Computed values

PtNiSi2 in Pmn21, no. 31
functional: WC
volume: 13.6 Å³/atom

ordered Cd0.5Mg0.125Hg0.375S0.5Se0.5 in P3m1, no. 156
functional: DFT-PBEsol
density: 5.958 g/cm³
mean distance to the nearest neighbour: 2.542 Å
lattice constant a: 8.423 Å
lattice constant c: 6.894 Å
mean distance from Mg to its 4 nearest neighbours: 2.527 Å
mean distance from Hg to its 4 nearest neighbours: 2.614 Å

wurtzite AlN in P63mc, neutral Al interstitial, under -1.5% of biaxial strain in the (0001) plane, 36-atom cell, N-rich
functional: PET-OMat-S (machine-learned potential)
defect formation energy: 11.66 eV

ordered KTa0.5Nb0.5O3 in P4/mmm, no. 123, neutral O-site vacancy (V_O) (next to 2 Nb), 30-atom cell, from the pure elements
functional: DFT-PBEsol
defect formation energy: 5.33 eV

Bi5SbTe9 in Cm, no. 8, two-dimensional crystal, 2 layers
functional: rVV10
electron affinity: 4.72 eV

TlBiTe2 (thallium bismuth ditelluride) in R-3m, no. 166
functional: MS2
calculated smallest direct gap: 0.214 eV

RuAl2 in I4/mmm, no. 139, (100) surface plane, 6.3 Å film
functional: DFT-PBE
mean distance to the nearest neighbour: 2.551 Å
distance between the film's outermost nuclei: 4.687 Å
shortest distance between two atoms: 2.501 Å

beta-MgCl2 in P-3m1, sheet, 1 layer
functional: DFT (LDA)
ionization energy: 8.42 eV

rutile SnO2 in P42/mnm, Ge substituting for Sn, 1 in 8
functional: WC
remark: doubtful: it includes the strain energy of another functional's geometry
substitution energy: 0.44 eV

ordered Sn0.25Si0.75O2 in Immm, no. 71, Ge dopant on a Si site (Ge_Si) (6-fold site), 1 in 12
functional: DFT-PBE
lattice constant a: 5.713 Å
lattice constant b: 6.145 Å
lattice constant c: 6.347 Å
mean distance from the doped site to its 6 nearest neighbours: 1.914 Å
change in volume per atom: 1.185 %

Ti2TaN3 in P-3m1, no. 164, neutral N-site vacancy (V_N) (site 3 of 3), 48-atom cell, from the pure elements
functional: SevenNet-0 (machine-learned potential)
defect formation energy: 1.86 eV

BiInSe3 in C2/m, no. 12, two-dimensional crystal, 1 layer
functional: PBE+D3(BJ)
calculated smallest direct gap: 0.646 eV